Formula, Space group, Case, Method, Remark, Result
alpha-Ga2O3, No. 167, "neutral lithium at an interstitial site, oxygen-rich, 40 atoms/cell", DFT (r2SCAN), doubtful: it includes the strain energy of another functional's geometry, E_f 1.1 eV
Sc2Pt3Si2(010), No. 55, 13.0 Å slab, optB88-vdW, -, work function 3.8 eV